First-principles data

When Mn$_{4}$ZnC$_{2}$ (Pnma, orthorhombic) (compare: mixture) is calculated with BEEF-vdW, the formation energy calculated with the BEEF-vdW functional is -0.015 eV/atom, the standard deviation σ$_{BEEF}$ of the formation energy E$_{f}$ is 0.106 eV/atom, the spread in the energy relative to the mixture of competing phases is 24 meV atom⁻¹ and the ensemble probability of stability against decomposition into its competing phases is 11 %.
When Ta$_{2}$WC$_{2}$ (Pnma, orthorhombic) (compare: mixture) is calculated with BEEF-vdW, the formation energy calculated with the BEEF-vdW functional is -0.418 eV/atom, the standard deviation σ$_{BEEF}$ of the formation energy E$_{f}$ is 0.157 eV/atom, the spread in the energy relative to the mixture of competing phases is 21 meV atom⁻¹ and the ensemble probability of stability against decomposition into its competing phases is 3 %.
We ran BEEF-vdW on Sr$_{2}$Pt (Pnma, orthorhombic) (compare: structure) and found that its formation energy calculated with the BEEF-vdW functional is -0.692 eV/atom, its standard deviation σ$_{BEEF}$ of the formation energy E$_{f}$ is 0.256 eV/atom, its uncertainty in the energy above the trial's reported lower-energy polymorph is 38 meV atom⁻¹ and its fraction of the ensemble placing it below the lower-energy structure in its trial report is 35 %.
We ran BEEF-vdW on SnClF$_{3}$ (I4$_{1}$/a, tetragonal) (compare: mixture) and found that its formation energy calculated with the BEEF-vdW functional is -2.104 eV/atom, its standard deviation σ$_{BEEF}$ of the formation energy E$_{f}$ is 0.164 eV/atom, its spread in the energy relative to the mixture of competing phases is 30 meV atom⁻¹ and its ensemble probability of stability against decomposition into its competing phases is 8 %.
We ran BEEF-vdW on Pd$_{9}$Zn$_{3}$B (P-3m1, trigonal) (compare: mixture) and found that its formation energy calculated with the BEEF-vdW functional is -0.354 eV/atom, its standard deviation σ$_{BEEF}$ of the formation energy E$_{f}$ is 0.041 eV/atom, its spread in the energy relative to the mixture of competing phases is 16 meV atom⁻¹ and its ensemble probability of stability against decomposition into its competing phases is 1 %.
When ordered Ta$_{0.5}$Nb$_{0.5}$N (P-6m2, hexagonal) (compare: mixture) is calculated with BEEF-vdW, the formation energy calculated with the BEEF-vdW functional is -1.064 eV/atom, the standard deviation σ$_{BEEF}$ of the formation energy E$_{f}$ is 0.202 eV/atom, the spread in the energy relative to the mixture of competing phases is 19 meV atom⁻¹ and the ensemble probability of stability against decomposition into its competing phases is 22 %.
We ran BEEF-vdW on La$_{7}$O$_{7}$(O$_{2}$)$_{4}$ (Cm, monoclinic) (compare: mixture) and found that its formation energy calculated with the BEEF-vdW functional is -2.776 eV/atom, its standard deviation σ$_{BEEF}$ of the formation energy E$_{f}$ is 0.263 eV/atom, its spread in the energy relative to the mixture of competing phases is 7 meV atom⁻¹ and its ensemble probability of stability against decomposition into its competing phases is 0.00 %.
When Sc4Zr5C6N2HF (R3m) (compare: mixture) is calculated with BEEF-vdW, the formation energy calculated with the BEEF-vdW functional is -1.232 eV/atom, the standard deviation σ$_{BEEF}$ of the formation energy E$_{f}$ is 0.171 eV/atom, the spread in the energy relative to the mixture of competing phases is 5 meV atom⁻¹ and the ensemble probability of stability against decomposition into its competing phases is 0.00 %.
We ran BEEF-vdW on HfTi2N3 (C2/m) (compare: mixture) and found that its formation energy calculated with the BEEF-vdW functional is -1.609 eV/atom, its standard deviation σ$_{BEEF}$ of the formation energy E$_{f}$ is 0.232 eV/atom, its spread in the energy relative to the mixture of competing phases is 9 meV atom⁻¹ and its ensemble probability of stability against decomposition into its competing phases is 0.00 %.
When CsHf$_{2}$PTe$_{2}$ (P-3m1, trigonal) (compare: mixture) is calculated with BEEF-vdW, the formation energy calculated with the BEEF-vdW functional is -0.991 eV/atom, the standard deviation σ$_{BEEF}$ of the formation energy E$_{f}$ is 0.118 eV/atom, the spread in the energy relative to the mixture of competing phases is 35 meV atom⁻¹ and the ensemble probability of stability against decomposition into its competing phases is 1 %.
We ran BEEF-vdW on Y$_{6}$Zr$_{3}$N$_{8}$F$_{2}$ (R-3m, rhombohedral) (compare: mixture) and found that its formation energy calculated with the BEEF-vdW functional is -2.013 eV/atom, its standard deviation σ$_{BEEF}$ of the formation energy E$_{f}$ is 0.243 eV/atom, its spread in the energy relative to the mixture of competing phases is 9 meV atom⁻¹ and its ensemble probability of stability against decomposition into its competing phases is 1 %.
We ran BEEF-vdW on Na$_{4}$Pt$_{7}$Ga$_{6}$ (Im-3m, cubic) (compare: mixture) and found that its formation energy calculated with the BEEF-vdW functional is -0.513 eV/atom, its standard deviation σ$_{BEEF}$ of the formation energy E$_{f}$ is 0.099 eV/atom, its spread in the energy relative to the mixture of competing phases is 52 meV atom⁻¹ and its ensemble probability of stability against decomposition into its competing phases is 25 %.
When Zr$_{26}$N$_{27}$ (Fm-3m, cubic) (compare: mixture) is calculated with BEEF-vdW, the formation energy calculated with the BEEF-vdW functional is -1.649 eV/atom, the standard deviation σ$_{BEEF}$ of the formation energy E$_{f}$ is 0.237 eV/atom, the spread in the energy relative to the mixture of competing phases is 9 meV atom⁻¹ and the ensemble probability of stability against decomposition into its competing phases is 41 %.
When Ca$_{3}$Ga (Pnma, orthorhombic) (compare: mixture) is calculated with BEEF-vdW, the formation energy calculated with the BEEF-vdW functional is -0.256 eV/atom, the standard deviation σ$_{BEEF}$ of the formation energy E$_{f}$ is 0.069 eV/atom, the spread in the energy relative to the mixture of competing phases is 15 meV atom⁻¹ and the ensemble probability of stability against decomposition into its competing phases is 9 %.
When Ca2Pd9Hg (P4/mmm) (compare: mixture) is calculated with BEEF-vdW, the formation energy calculated with the BEEF-vdW functional is -0.380 eV/atom, the standard deviation σ$_{BEEF}$ of the formation energy E$_{f}$ is 0.120 eV/atom, the spread in the energy relative to the mixture of competing phases is 51 meV atom⁻¹ and the ensemble probability of stability against decomposition into its competing phases is 33 %.
When NdOsSi$_{3}$ (I4mm, tetragonal) (compare: mixture) is calculated with BEEF-vdW, the formation energy calculated with the BEEF-vdW functional is -0.576 eV/atom, the standard deviation σ$_{BEEF}$ of the formation energy E$_{f}$ is 0.136 eV/atom, the spread in the energy relative to the mixture of competing phases is 32 meV atom⁻¹ and the ensemble probability of stability against decomposition into its competing phases is 45 %.
When AuInO2 (R-3m) (compare: mixture) is calculated with BEEF-vdW, the formation energy calculated with the BEEF-vdW functional is -0.998 eV/atom, the standard deviation σ$_{BEEF}$ of the formation energy E$_{f}$ is 0.183 eV/atom, the spread in the energy relative to the mixture of competing phases is 53 meV atom⁻¹ and the ensemble probability of stability against decomposition into its competing phases is 52 %.
When RbLa$_{4}$InTe$_{4}$ (P2/m, monoclinic) (compare: mixture) is calculated with BEEF-vdW, the formation energy calculated with the BEEF-vdW functional is -1.284 eV/atom, the standard deviation σ$_{BEEF}$ of the formation energy E$_{f}$ is 0.116 eV/atom, the spread in the energy relative to the mixture of competing phases is 12 meV atom⁻¹ and the ensemble probability of stability against decomposition into its competing phases is 0.00 %.
We ran BEEF-vdW on Pt2Ga2Al (P-3m1) (compare: mixture) and found that its formation energy calculated with the BEEF-vdW functional is -0.669 eV/atom, its standard deviation σ$_{BEEF}$ of the formation energy E$_{f}$ is 0.107 eV/atom, its spread in the energy relative to the mixture of competing phases is 30 meV atom⁻¹ and its ensemble probability of stability against decomposition into its competing phases is 7 %.
When PrNiBi (F-43m, cubic) (compare: mixture) is calculated with BEEF-vdW, the formation energy calculated with the BEEF-vdW functional is -0.621 eV/atom, the standard deviation σ$_{BEEF}$ of the formation energy E$_{f}$ is 0.133 eV/atom, the spread in the energy relative to the mixture of competing phases is 62 meV atom⁻¹ and the ensemble probability of stability against decomposition into its competing phases is 55 %.
We ran BEEF-vdW on Nd12ScMg45 (R3m) (compare: mixture) and found that its formation energy calculated with the BEEF-vdW functional is -0.073 eV/atom, its standard deviation σ$_{BEEF}$ of the formation energy E$_{f}$ is 0.027 eV/atom, its spread in the energy relative to the mixture of competing phases is 15 meV atom⁻¹ and its ensemble probability of stability against decomposition into its competing phases is 2 %.
When NiGe$_{2}$ (nickel digermanide) (Cmce, orthorhombic) (compare: mixture) is calculated with BEEF-vdW, the formation energy calculated with the BEEF-vdW functional is -0.109 eV/atom, the standard deviation σ$_{BEEF}$ of the formation energy E$_{f}$ is 0.137 eV/atom, the spread in the energy relative to the mixture of competing phases is 70 meV atom⁻¹ and the ensemble probability of stability against decomposition into its competing phases is 20 %.
We ran BEEF-vdW on Tm$_{3}$Ni$_{6}$Ge$_{2}$ (Im-3m, cubic) (compare: mixture) and found that its formation energy calculated with the BEEF-vdW functional is -0.595 eV/atom, its standard deviation σ$_{BEEF}$ of the formation energy E$_{f}$ is 0.057 eV/atom, its spread in the energy relative to the mixture of competing phases is 29 meV atom⁻¹ and its ensemble probability of stability against decomposition into its competing phases is 32 %.
We ran BEEF-vdW on Mg$_{3}$Ga$_{10}$As$_{12}$ (P3m1, trigonal) (compare: mixture) and found that its formation energy calculated with the BEEF-vdW functional is -0.373 eV/atom, its standard deviation σ$_{BEEF}$ of the formation energy E$_{f}$ is 0.080 eV/atom, its spread in the energy relative to the mixture of competing phases is 6 meV atom⁻¹ and its ensemble probability of stability against decomposition into its competing phases is 0.00 %.